First-principles data

Boltzmann equation in r²SCAN+U predicts that Mn$_{2}$FeCr$_{3}$O$_{8}$ (space group R-3m) (temperature: 300) has a mean fractional linewidth ⟨Γ/ω⟩ at T = 300 K from the r2SCAN+U phonon Boltzmann equation of 0.80 % and a relative contribution of phonon coherences to the lattice thermal conductivity at 300 K (BTE, r2SCAN+U) of 1.23 %.
Boltzmann equation in r²SCAN+U+rVV10 predicts that Pb2V2O7 (space group P21/c) (temperature: 300) has a mean fractional linewidth ⟨Γ/ω⟩ at T = 300 K from the r2SCAN+U phonon Boltzmann equation of 5.81 % and a relative contribution of phonon coherences to the lattice thermal conductivity at 300 K (BTE, r2SCAN+U) of 48.92 %.